Computed values

Calculations on the reaction Ta-O + HF → Ta-F + H-O of one molecule with one Ta-O bond in amorphous Ta2O5 (at one 2.01 Å bond picked for a low transition state, with the attacked Ta bonded to 5 O, and the leaving O to 3 Ta at angles of 100° and 141° to the bond, at the transition state) with r²SCAN+rVV10 (remark: a learned potential made the glass; the attacked bond doesn't fully break) yield a Bader atomic charge Q of the attacked tantalum centre of 2.96 e, a QTAIM charge of the leaving O atom of -1.31 e, a net Bader charge on the reacting molecule's F of -0.74 e and a q_Bader(transferred H) of 0.69 e.